{"formula": "Bi₂Pd₈Sc", "sg": "#12", "xc": "r²SCAN", "σ_abs/V for a small spherical nanoparticle in water at λ = 400–700 nm [μm²/μm³]": 14, "σ_abs/V for a small spherical nanoparticle in water at λ = 700–1350 nm [μm²/μm³]": 4.6}
{"formula": "BaCa2Mg2Sn2", "sg": "R-3m", "xc": "r²SCAN", "σ_abs/V for a small spherical nanoparticle in water at λ = 400–700 nm [μm²/μm³]": 12, "σ_abs/V for a small spherical nanoparticle in water at λ = 700–1350 nm [μm²/μm³]": 3.6}
{"formula": "Bi₂Ba", "sg": "#12", "xc": "r²SCAN+rVV10", "σ_abs/V for a small spherical nanoparticle in water at λ = 400–700 nm [μm²/μm³]": 16, "σ_abs/V for a small spherical nanoparticle in water at λ = 700–1350 nm [μm²/μm³]": 5.1}
{"formula": "AuSc₂YO", "sg": "#123", "xc": "r²SCAN", "σ_abs/V for a small spherical nanoparticle in water at λ = 400–700 nm [μm²/μm³]": 22, "σ_abs/V for a small spherical nanoparticle in water at λ = 700–1350 nm [μm²/μm³]": 6.4}
{"formula": "Sc5SiSe4", "sg": "I4/m", "xc": "r²SCAN", "σ_abs/V for a small spherical nanoparticle in water at λ = 400–700 nm [μm²/μm³]": 16, "σ_abs/V for a small spherical nanoparticle in water at λ = 700–1350 nm [μm²/μm³]": 18}
{"formula": "PdRhFe₄", "sg": "#216", "xc": "r²SCAN", "σ_abs/V for a small spherical nanoparticle in water at λ = 400–700 nm [μm²/μm³]": 10, "σ_abs/V for a small spherical nanoparticle in water at λ = 700–1350 nm [μm²/μm³]": 4.9}
{"formula": "Sn₃IrBa", "sg": "#107", "xc": "r²SCAN", "σ_abs/V for a small spherical nanoparticle in water at λ = 400–700 nm [μm²/μm³]": 18, "σ_abs/V for a small spherical nanoparticle in water at λ = 700–1350 nm [μm²/μm³]": 5.1}
{"formula": "PtSr₂Si₃", "sg": "#69", "xc": "r²SCAN", "σ_abs/V for a small spherical nanoparticle in water at λ = 400–700 nm [μm²/μm³]": 13, "σ_abs/V for a small spherical nanoparticle in water at λ = 700–1350 nm [μm²/μm³]": 8.1}
{"formula": "AgCuMgSc", "sg": "#216", "xc": "r²SCAN", "σ_abs/V for a small spherical nanoparticle in water at λ = 400–700 nm [μm²/μm³]": 31, "σ_abs/V for a small spherical nanoparticle in water at λ = 700–1350 nm [μm²/μm³]": 4.8}
{"formula": "In₂Ca₆N", "sg": "#225", "xc": "r²SCAN", "σ_abs/V for a small spherical nanoparticle in water at λ = 400–700 nm [μm²/μm³]": 22, "σ_abs/V for a small spherical nanoparticle in water at λ = 700–1350 nm [μm²/μm³]": 11}
{"formula": "Ga₃Zn₃Pd₂Ir", "sg": "#189", "xc": "r²SCAN", "σ_abs/V for a small spherical nanoparticle in water at λ = 400–700 nm [μm²/μm³]": 18, "σ_abs/V for a small spherical nanoparticle in water at λ = 700–1350 nm [μm²/μm³]": 3.5}
{"formula": "CuRuMgSc", "sg": "#216", "xc": "r²SCAN", "σ_abs/V for a small spherical nanoparticle in water at λ = 400–700 nm [μm²/μm³]": 20, "σ_abs/V for a small spherical nanoparticle in water at λ = 700–1350 nm [μm²/μm³]": 4.8}
{"formula": "ZrY₂P₃", "sg": "#139", "xc": "r²SCAN", "σ_abs/V for a small spherical nanoparticle in water at λ = 400–700 nm [μm²/μm³]": 12, "σ_abs/V for a small spherical nanoparticle in water at λ = 700–1350 nm [μm²/μm³]": 12}
{"formula": "Co₃Zr₇", "sg": "#186", "xc": "r²SCAN", "σ_abs/V for a small spherical nanoparticle in water at λ = 400–700 nm [μm²/μm³]": 13, "σ_abs/V for a small spherical nanoparticle in water at λ = 700–1350 nm [μm²/μm³]": 4.3}
{"formula": "Ti₄YN₆", "sg": "#63", "xc": "r²SCAN", "σ_abs/V for a small spherical nanoparticle in water at λ = 400–700 nm [μm²/μm³]": 5.2, "σ_abs/V for a small spherical nanoparticle in water at λ = 700–1350 nm [μm²/μm³]": 8.1}
{"formula": "Cu₂IrZr", "sg": "#139", "xc": "r²SCAN", "σ_abs/V for a small spherical nanoparticle in water at λ = 400–700 nm [μm²/μm³]": 6.5, "σ_abs/V for a small spherical nanoparticle in water at λ = 700–1350 nm [μm²/μm³]": 4.6}